Simulation summary

Q: What does r2SCAN on HSE06 geometries give for F on O's site next to Hf on Y's site in cubic Y2O3 (space group Ia-3) (charge -2, spin 1, on the Y site with 6 O at a mean 2.28 Å, about C1 symmetry, nucleus: Y with 5 O at 2.23 to 2.38 Å, with the most spin) (remark: hardly checked against measurements for such a metal; the orbital term is left out, and may be large; the isotropic part lacks core polarization)?
A: The isotropic HFCC of ⁸⁹Y is -22.5 MHz and the Y-89 axial HFCC b (A∥ = a_iso + 2b) is -2.18 MHz.